Simulation summary

- Ni$_2$Sr$_3$O$_5$ (Immm): the Bethe-Salpeter equation for an X-ray absorption spectrum (on r²SCAN's bands) (remark: at one of O's 3 sites) BSE absorption cross-section at the first O K-edge peak 0.99 Mb
- scheelite-type NbDyO$_4$: the Bethe-Salpeter equation for an X-ray absorption spectrum (on r²SCAN's bands) BSE absorption cross-section at the first O K-edge peak 1.59 Mb
- Ga3O3(PO4) (R3m): the Bethe-Salpeter equation for an X-ray absorption spectrum (on r²SCAN's bands) BSE absorption cross-section at the first O K-edge peak 2.39 Mb
- stillwellite-type BaBPO$_5$: the Bethe-Salpeter equation for an X-ray absorption spectrum (on r²SCAN's bands) BSE absorption cross-section at the first O K-edge peak 2.30 Mb
- La2PtO4 (Cmce): the Bethe-Salpeter equation for an X-ray absorption spectrum (on r²SCAN's bands) (remark: at one of O's 2 sites) BSE absorption cross-section at the first O K-edge peak 1.50 Mb
- Sc2Si2O7 (P21/c): the Bethe-Salpeter equation for an X-ray absorption spectrum (on r²SCAN's bands) (remark: at one of O's 4 sites) BSE absorption cross-section at the first O K-edge peak 0.98 Mb
- Ag$_2$SeO$_4$ (Fddd): the Bethe-Salpeter equation for an X-ray absorption spectrum (on r²SCAN's bands) BSE absorption cross-section at the first O K-edge peak 1.78 Mb
- monazite-type BiPO$_4$ (P2$_1$/c), element: O, site: O3: the Bethe-Salpeter equation for an X-ray absorption spectrum (on r²SCAN's bands) (remark: at one of O's 4 sites) BSE absorption cross-section at the first O K-edge peak 1.37 Mb